{"compound": "near-interface oxygen vacancy in a-HfO2/a-InGaZnO4", "system": "2.6 Å into the amorphous InGaZnO4 from interface 2, total charge 0, reaction: the O vacancy + H2 → 2 H on its cations", "method": "RPBE", "remark": "one path at one site in one model; not checked against measurements", "activation barrier in the forward direction [eV]": 0.58, "barrier height for the reverse reaction [eV]": 0.73, "reaction energy, ΔE [eV]": -0.15}
{"compound": "gaseous Zn(C2H5)F", "method": "ωB97X-D3(BJ)", "permanent dipole moment [D]": 2.90}
{"compound": "zinc-blende ZnSe", "space_group": "F-43m", "system": "H migration by the interstitial mechanism, path: the lowest for long-range travel, charge +1", "method": "r²SCAN", "remark": "not checked against measurements", "activation barrier for hopping [eV]": 0.54, "migration volume ΔVm = ∂Em/∂P [Å^3]": -6.2, "rate of change of the diffusion barrier with equibiaxial tensile strain in the (001) plane, lowest value over orientations [meV/%]": 3, "dE_m/dε for in-plane biaxial strain, (001) plane (ε > 0 in tension, max. over orientations) [meV/%]": 57, "lower limit over orientations of the slope of hopping barrier versus tensile strain, uniaxial loading along [110] [meV/%]": 1, "(∂Em/∂ε)_max over orientations, uniaxial stress along [110], tension positive [meV/%]": 54}
{"compound": "the reaction CH3C(C)C(CH3)CHO* → CH3C(C)C(CH3)CO* + H* on Ru(10-15)", "method": "optB88-vdW//rev-vdW-DF2", "remark": "the same calculation in rev-vdW-DF2 missed its lab check", "forward activation barrier from the adsorbed reactant [eV]": 0.62}
{"compound": "amorphous SiO2 with 4.1 OH per nm²", "system": "reaction O-SiPh(OMe)2* + H2O → O-SiPh(OH)(OMe)* + MeOH (co-reactant's ligand exchange; following O-H* + SiPh(OMe)3 → O-SiPh(OMe)2* + MeOH; the grafted Si is bonded to one O of the surface), 1.45 nm² cell", "method": "transition-state theory on rev-vdW-DF2//r2SCAN+rVV10", "remark": "r2SCAN+rVV10 missed its lab check on barriers; a higher saddle may lie on the way; one patch of a glass that a learned potential made", "common logarithm of the barrier-crossing frequency per free site, in s⁻¹, from the gas at 1 Torr and 100 °C": -7.0, "common logarithm of the barrier-crossing frequency per free site, in s⁻¹, from the gas at 1 Torr and 200 °C": -5.4, "common logarithm of the barrier-crossing frequency per free site, in s⁻¹, from the gas at 1 Torr and 300 °C": -4.3, "common logarithm of the barrier-crossing frequency per free site, in s⁻¹, from the gas at 1 Torr and 400 °C": -3.5, "log10 of the rate constant in s⁻¹ from the adsorbed state at 100 °C": -2.8, "log10 of the rate constant in s⁻¹ from the adsorbed state at 200 °C": 0.2}
{"compound": "Mo(110) (bare) versus SiOCH, represented by methylated amorphous SiO2 with 2.8 Si–CH3 and 1.4 OH per nm²", "system": "initial uptake of tricarbonyl(trimethylenemethane)ruthenium after the inhibitor bis(dimethylamino)dimethylsilane (100 Pa; a layer with a one-molecule gap in each cell wherever it stays, which leaves SiOCH with none), p_precursor = 10 Pa", "method": "transition-state theory on optB88-vdW//r2SCAN+rVV10 (no better than guessing on published processes)", "remark": "r2SCAN+rVV10 missed its lab check on sticking probabilities; first steps on ideal surfaces, not a film's selectivity; one patch of a glass that a learned potential made; the limits are for a further step that takes 1 s or no time; the slab may have a lower form; this approach missed its lab check on selectivity; uptake on Mo(110) may be too high; uptake on SiOCH may be too low", "lower limit of the common logarithm of the Mo(110)-to-SiOCH uptake-rate ratio at 250 °C": 7.5, "lower limit of the common logarithm of the Mo(110)-to-SiOCH uptake-rate ratio at 350 °C": 7.0, "upper limit of log10 of the uptake rate on Mo(110) over that on SiOCH at 250 °C": 9.1, "upper limit of log10 of the uptake rate on Mo(110) over that on SiOCH at 350 °C": 10.5}
{"compound": "Mo5Si3", "space_group": "I4/mcm, no. 140", "system": "silicon vacancy (V_{Si})", "method": "r²SCAN", "remark": "not checked against measurements", "activation volume of migration along the c axis [Å^3]": 2.6, "attempt frequency ν* along the c axis (Vineyard) [THz]": 2.6, "magnitude of the imaginary frequency at the saddle point along c [THz]": 5.3}
{"compound": "C", "space_group": "Fd-3m, no. 227", "system": "interstitial cobalt (Co_{i})", "method": "r2SCAN with HSE06 band edges", "remark": "a lower state may be missing", "ZPL for capture of a valence-band hole (initial charge state -1) [eV]": 3.06, "dFC (hole capture, initial charge state -1) [eV]": 0.30, "average phonon energy ⟨ħω⟩ for hole trapping at a defect of charge -1 [meV]": 72, "classical activation barrier to radiationless hole capture at a centre of charge -1 [eV]": 6.29, "emission FWHM at room temperature for hole capture in charge state -1 [eV]": 0.37}
{"compound": "monoclinic HfO2", "space_group": "P2_1/c, no. 14", "system": "hydrogen-aluminum pair (H_{i}–Al_{Hf}), total magnetic moment 1 μB for q = -1 and 0 μB for q = -2, metastable configuration at q = -2", "method": "HISS", "remark": "one charge is never the lowest (negative U); a lower electronic state was found; depends on the cell's size; such values missed their lab check", "E_rel (q = -1, from the q = -2 geometry) [eV]": 0.95, "mean number of phonons emitted (Huang–Rhys factor) on relaxing in charge state -1 from the charge -2 geometry": 28, "effective phonon energy ħΩ in charge state -1, along the -1/-2 configuration coordinate [meV]": 27, "E_rel (q = -2, from the q = -1 geometry) [eV]": 0.68, "mean number of phonons emitted (Huang–Rhys factor) on relaxing in charge state -2 from the charge -1 geometry": 18, "effective phonon energy ħΩ in charge state -2, along the -1/-2 configuration coordinate [meV]": 27}
{"compound": "Si dangling bond (backed by three C) with added OH near the interface of SiO2 on the polar faces of 4H-SiC", "system": "interface 1 (SiO2 on the silicon face, (0001), of 4H-SiC), 0.8 Å into the 4H-SiC", "method": "HISS", "remark": "one site in one model; the site was built around H, so may be tight; a lower structure may be missing; not checked against measurements", "passivation reaction energy (negative if exothermic) exchanging atoms with O2 molecules and H2 molecules (Fermi level at mid-gap of 4H-SiC) [eV]": -4.44, "passivation reaction energy (negative if exothermic) from H2O, releasing 1/2 H2 (Fermi level at mid-gap of 4H-SiC) [eV]": -1.68}
{"compound": "AlAs", "space_group": "F-43m, no. 216", "system": "APB on (110), laterally displaced from the ideal geometry, in-plane biaxial strain ε = −2%, periodic faults 30 Å apart", "method": "r²SCAN", "remark": "not checked against measurements", "calculated bandgap narrowing [eV]": 0.353, "valence band maximum relative to that of the perfect crystal [eV]": 0.292, "CBM shift relative to the perfect crystal [eV]": -0.062}
{"compound": "the Σ99 (771)[1-10] symmetric tilt grain boundary in diamond-cubic Ge", "method": "r²SCAN", "remark": "a lower structure may exist; may depend on the cell's size", "largest cavity radius, center to nearest nucleus [Å]": 2.84}